DFT results

r2SCAN run on ordered Mg0.5Zn0.5O in Pmc2_1, No. 26, Re substitutional on Zn (ReZn), alloy with ordered site occupancies (remark: this charge state isn't settled) finished: nearest-neighbor Re-O distance (charge state +1) = 1.91 Å, off-center distance of the Re dopant, charge state +1 = 0.44 Å